First-principles data

TaGeTe4 (Cmc21, orthorhombic), sheet, 1L
functional: r²SCAN
remark: doubtful: it includes the strain energy of another functional's geometry
energy of formation: -0.19 eV/atom